DFT results

| Formula | Symmetry | Functional | Remark | Total magnetic moment per atom [Bohr magnetons per atom] |
|---|---|---|---|---|
| Pt2DyGe2 | P4/nmm, tetragonal | r2SCAN | 4f moments left out | 0.00 |